DFT results

PW6B95-D3(BJ)//ωB97X-D3(BJ) run on gas-phase ligand-exchange reaction WOCl4 + In(CH3)3 → WO(CH3)Cl3 + In(CH3)2Cl (remark: not checked against measurements) finished: ΔH_TS (298 K, singlet, step 1 of 2, vs. separated reactants) = -22.1 kJ/mol
PBE0-D3(BJ)//ωB97X-D3(BJ) run on gas-phase formation of Ta(OH)3Br2 and HBr from Ta(OH)2Br3 and H2O by protonolysis (remark: the same calculation in ωB97M-V missed its lab check on activation energies; a lower saddle may exist) finished: ΔH_TS (298 K, singlet, step 2 of 2, vs. separated reactants) = -16.3 kJ/mol
r2SCAN-D4//ωB97X-D3(BJ) run on Sc(N(CH3)2)3 + Si2H6 → Sc(N(CH3)2)2(SiH3) + SiH3N(CH3)2 (silylation, gas phase) (remark: not checked against measurements) finished: ΔH_TS (298 K, singlet, step 1 of 2, vs. separated reactants) = -27.8 kJ/mol
PBE0-D3(BJ)//ωB97X-D3(BJ) run on gas-phase ligand exchange CoCl2 + Al(N(CH3)2)3 → Co(N(CH3)2)Cl + Al(N(CH3)2)2Cl (remark: not checked against measurements; the saddle lies below the separated products; part of the path wasn't followed, so the barrier may be higher) finished: transition-state enthalpy at 298 K (relative to the separated reactants, quartet path) = -106.9 kJ/mol
PBE0-D3(BJ)//ωB97X-D3(BJ) run on gas-phase ligand-exchange reaction ScCl3 + SiF4 → ScCl2F + SiClF3 (remark: not checked against measurements; the saddle lies below the separated products; part of the path wasn't followed, so the barrier may be higher) finished: Δ‡H at 298 K referenced to the separated reactants (singlet reaction path) = 4.0 kJ/mol
PW6B95-D3(BJ)//ωB97X-D3(BJ) run on gas-phase protolysis NbH3Cp2 + HI → NbH3CpI + CpH (remark: the same calculation in ωB97M-V missed its lab check on activation energies; one step's saddle wasn't found in DFT) finished: ΔH_TS (298 K, singlet, step 2 of 2, vs. separated reactants) = 130.2 kJ/mol
ωB97M-V//ωB97X-D3(BJ) run on gas-phase ligand-exchange reaction ZrF4 + SiH2Cl2 → ZrHF3 + SiHCl2F (remark: not checked against measurements) finished: ΔH_TS (298 K, singlet, step 2 of 2, vs. separated reactants) = 58.7 kJ/mol
ωB97M-V//ωB97X-D3(BJ) run on bimolecular gas-phase insertion step GeH2 + SiH2I2 → GeH3SiHI2 (remark: this method missed its lab check on activation energies; part of the path wasn't followed, so the barrier may be higher) finished: Δ‡H at 298 K referenced to the separated reactants (singlet reaction path) = -25.7 kJ/mol